Computed values

Formula  Space group  Theory  Elastic constant C33 [GPa]  Elastic constant C44 [GPa]  Voigt-Reuss-Hill Poisson ratio ν_VRH  Polycrystalline longitudinal sound velocity [km s⁻¹]  Transverse elastic wave velocity in the polycrystal [km s⁻¹]  Debye characteristic temperature from elastic data [K]
GaAu₂Y₃  P4/mmm  HSE12s+SOC  123.4  46.66  0.289  3.899  2.122  247.3